Computed values

ScInS3, sheet / MACE-MPA-0 (machine-learned potential) / lowest optical phonon frequency at Γ (imaginary shown as negative): 42.77 cm^-1
TiRuNiAl (space group P4mm) / RPBE (remark: doubtful) / Fermi-surface average of v_F: 3.565 10⁵ m/s